Simulation summary

Calculations on tau-AlMn with DFT-r2SCAN yield a cell parameter a of 2.715 Å, a c-axis lattice parameter of 3.653 Å, a ρ<sub>calc</sub> of 5.054 g cm⁻³, an average nearest-neighbor distance of 2.649 Å, a shortest bond length from Al to its first coordination sphere of 2.649 Å and a d<sub>max</sub> from Al to its first coordination shell of 2.715 Å. When it is measured, a = 2.77, c = 3.54 Å (τ, tetragonally distorted CsCl type). When AlMn (τ (L1_0), P4/mmm) is measured, the density is 5.2 g/cm³.

Calculations on Pd<sub>2</sub>PtMg [#123] with PET-OMat-S (machine-learned potential) (remark: without LO-TO splitting) yield a highest optical phonon frequency at Γ of 256 cm⁻¹.

With MACE-MPA-0 (machine-learned potential), we obtain for MgRhCuGa [Pmmm] an average volume per atom of 14 Å3/atom.

Calculations on ZnAuTi<sub>4</sub> [#123] with LAK yield a heat of formation of -0.2 eV per atom.

Calculations on Co<sub>3</sub>ZnGe<sub>2</sub> [#191] with DFT-PBEsol yield a magnetic moment per atom of 0.2 μB/atom.

Calculations on BiSbOS<sub>2</sub> [#129] with MACE-MPA-0+D3(BJ) (machine-learned potential) yield a heat of formation of -0.8 eV per atom.

Calculations on WBaS<sub>4</sub> [#88] with PET-OMat-S (machine-learned potential) yield an average volume per atom of 29 Å3/atom.

Calculations on MgSc2Hf [P4/mmm] with PET-MAD-S 1.6 (machine-learned potential) yield a lowest optical phonon frequency at Γ (imaginary shown as negative) of 112.4 cm⁻¹.

With RPA@r²SCAN, we obtain for GaIrBe<sub>4</sub> [#216] a heat of formation of -0.4 eV per atom.

Calculations on Zn<sub>2</sub>NiCo [#123] with rSCAN yield a near-Fermi-level density of states (DOS, window half-width ≈ 0.2 eV) of 0.553 states/eV per atom and a mean Fermi velocity ⟨v<sub>F</sub>⟩ of 3.393 10⁵ m/s.

Calculations on SrSnWO6 [P312] with DFT (LDA) yield a theoretical minimum vertical band gap of 2.614 eV.

With MACE-MPA-0 (machine-learned potential), we obtain for CuIrWMo [#22] an average volume per atom of 14 Å3/atom.